Simulation summary

- CrPt9Cu2 in P4/mmm: DFT (r2SCAN) density of states within about 0.4 eV of the Fermi level 0.927 states/eV per atom, spin polarisation near the Fermi level 16.54 %, largest spin moment on one atom 3.136 μB
- RhPt3 in R-3m, (11-20) surface, 6.9 Å film: r²SCAN+SOC density of states within about 0.2 eV of the Fermi level 1.637 states/eV per atom
- ordered BeZnS1.6Te0.4 in Cm, no. 8, neutral Zn_Be defect (site 3 of 5), 40-atom supercell, referenced to the pure elements: DFT (PBEsol) formation energy 0.4 eV
- Ru5Pt in P-62m, no. 189: DFT (PBEsol) density of states within about 0.4 eV of the Fermi level 0.919 states/eV per atom
- CdAl2SnO6 in P-3m1, no. 164, Bi_Cd defect, sublattice concentration 1/4: LAK (remark: doubtful: it includes the strain energy of another functional's geometry) substitution energy 0.5 eV
- Zn3V2O8 (zinc orthovanadate) in Cmce, no. 64, Br_O defect (4-fold site), sublattice concentration 1/16: TASK net spin moment of the cell 0.993 μB, largest spin moment on one atom 1.038 μB
- ordered Sr0.75Ca0.25HfO3 in Pm, no. 6: r²SCANh calculated widest gap near the Fermi level 5.699 eV, calculated gap between filled and empty levels 5.699 eV
- GaAl2PAs2 in P3m1, S substituting for P (next to 1 Al and 3 Ga), 1 in 8: hybrid DFT (HSE06) (remark: doubtful) calculated widest gap near the Fermi level 1.269 eV